DFT results

B1 indium(III) nitride by HSE06 → longitudinal wave velocity of the polycrystalline aggregate 6.329 km s⁻¹, polycrystalline transverse sound velocity 3.624 km s⁻¹, elastic-constant Debye temperature TD 516.4 K [measured: InN (P63mc): Debye temperature = 660 K (calorimetric, fit over narrow temperature range, heat capacity Debye fit)]
AgSnMnTe3 (P21/m) by GGA-PBEsol → longitudinal wave velocity of the polycrystalline aggregate 3.019 km s⁻¹, polycrystalline transverse sound velocity 1.349 km s⁻¹, elastic-constant Debye temperature TD 155.3 K
NbW3 (Fm-3m) by PET-OMAD-S (machine-learned potential) → longitudinal wave velocity of the polycrystalline aggregate 4.835 km s⁻¹, polycrystalline transverse sound velocity 2.432 km s⁻¹, elastic-constant Debye temperature TD 321.6 K
MgInBi (F-43m) by PET-OMAD-S (machine-learned potential) → longitudinal wave velocity of the polycrystalline aggregate 2.488 km s⁻¹, polycrystalline transverse sound velocity 0.859 km s⁻¹, elastic-constant Debye temperature TD 94.90 K